First-principles data

Q: What does r²SCAN+U give for ScWF6 (R-3, rhombohedral)?
A: The modulus of rigidity is 16.9 GPa, the Young modulus is 34.4 GPa, the lateral contraction ratio ν is 0.02, the crystallographic density Dx is 4.74 g/cc, the bulk modulus is 7.9 GPa and the universal anisotropy is 11.

Q: What does r²SCAN+U give for FeInF6 (P-31c, trigonal)?
A: The Vzz at the Fe nucleus is -1.32 ×10²¹ V/m², the Fe-site field-gradient asymmetry parameter is 0.00, the Vzz at the In nucleus is -1.68 ×10²¹ V/m², the In-site field-gradient asymmetry parameter is 0.00, the In NQCC (absolute value) is 31.4 MHz and the frequency of the uppermost In NQR line is 5.24 MHz.

Task: estimate the r²SCAN result for Pr2Ga (Pnma).
Answer: stiffness matrix element C44 19.7 GPa, stiffness matrix element C55 16.5 GPa and stiffness matrix element C66 20.3 GPa

Q: What does r²SCAN give for MnPd2Cu (I4/mmm, tetragonal)?
A: The stiffness matrix element C11 is 215 GPa, the stiffness matrix element C12 is 98.6 GPa, the stiffness matrix element C13 is 147 GPa, the stiffness matrix element C33 is 176 GPa, the stiffness matrix element C44 is 93.6 GPa and the stiffness matrix element C66 is 59.9 GPa.

Q: What does r²SCAN give for Y3IrC4 (Immm, orthorhombic)?
A: The spectral reflectance R(λ) at 450 nm is 40 %, the spectral reflectance R(λ) at 550 nm is 38 %, the spectral reflectance R(λ) at 633 nm is 35 % and the spectral reflectance R(λ) at 650 nm is 35 %.

Task: estimate the r²SCAN+U+rVV10 result for Mn7Sb10O18Br8 (P-1, triclinic).
Answer: formation energy -1.54 eV atom⁻¹

Task: estimate the r²SCAN+rVV10 result for Ba2AuGaN (P21/m, monoclinic).
Answer: Vzz at the Ga nucleus -17.5 ×10²¹ V/m², Ga-site field-gradient asymmetry parameter 0.42, Ga NQCC (absolute value) 72.5 MHz, frequency of the uppermost Ga NQR line 37.3 MHz, Vzz at the N nucleus -0.88 ×10²¹ V/m² and N-site field-gradient asymmetry parameter 0.71

Task: estimate the r²SCAN result for Y5RhIn2 (Pbam, orthorhombic).
Answer: hyperbolic bandwidth 0.00 eV and absorptive part ε2 of the interband dielectric function averaged from 800 to 2500 nm 35

Q: What does r²SCAN give for SrSnV2O8 (P-3m1, trigonal)?
A: The average Sr Bader charge is 1.71 e, the average Sn Bader charge is 2.70 e, the average V Bader charge is 2.28 e and the average O Bader charge is -1.12 e.

Task: estimate the r²SCAN result for Ca5AuSi2 (I4/mcm, tetragonal).
Answer: perceptual lightness L* 71, CIELAB a* (+ red, − green) -2, color parameter b* -7 and C* 8

Q: What does r²SCAN give for Ca2Ni2RhGe2 (Pmma, orthorhombic)?
A: The Fermi-level DOS projected onto Ca 3d orbitals (per eV per Ca atom) is 0.27, the Fermi-level DOS projected onto Ni 3d orbitals (per eV per Ni atom) is 0.46, the Fermi-level DOS projected onto Rh 4d orbitals (per eV per Rh atom) is 0.75, the Fermi-level DOS projected onto Ge 4s orbitals (per eV per Ge atom) is 0.016 and the Fermi-level DOS projected onto Ge 4p orbitals (per eV per Ge atom) is 0.39.

Q: What does r²SCAN give for Sc2HfIr2 (P-3m1, trigonal)?
A: The plasma energy is 4.39 eV, the Fermi-surface rms average of vF is 5.33 ×10⁵ m/s, the resistivity–mean free path product (ρλ) is 14.1 ×10⁻¹⁶ Ω m², the min. plasma freq. is 4.25 eV, the highest plasma frequency ωp in any direction is 4.67 eV and the electrical resistivity times electron mean free path (ρ·λ) for transport along the best axis is 12.4 ×10⁻¹⁶ Ω m².

Task: estimate the r²SCAN result for GeP4 (P21/c).
Answer: ρλ product along the least favorable axis 71.1 ×10⁻¹⁶ Ω m²

Task: estimate the r²SCAN result for LaRuGeSi2 (I4mm).
Answer: incompressibility 115 GPa

Task: estimate the r²SCAN+rVV10 result for C12H15ClN4O3 (P-1, triclinic).
Answer: number of 2p electrons per carbon atom in filled states 2.6, centroid of the occupied C 2p PDOS (E_VBM = 0) -5.29 eV, number of 1s electrons per hydrogen atom in filled states 0.6, centroid of the occupied H 1s PDOS (E_VBM = 0) -6.47 eV, number of 2p electrons per oxygen atom in filled states 4.7 and centroid of the occupied O 2p PDOS (E_VBM = 0) -3.99 eV

Q: What does r²SCAN+rVV10 give for C14H12MnN6O6 (P21/c, monoclinic)?
A: The net magnetization is 0.13 μB/atom.